First-principles data

| Compound | Space group | Case | Method | Workfunction [eV] |
|---|---|---|---|---|
| BaCa2Mg2In2 | R-3m | (11-20) surface, 12.7 Å film | r²SCAN+D4 | 3.37 |
| ReWS4 | Cm, No. 8 | free-standing 2D crystal, 2 layers | MS-PBEl | 4.15 |
| Zn2Rh2Y(100) slab | P4/mbm, No. 127 | 10.8 Å film | HSE06 | 4.34 |
| HfZrRuRh | F-43m | (110) surface, 9.1 Å film | r²SCAN | 4.19 |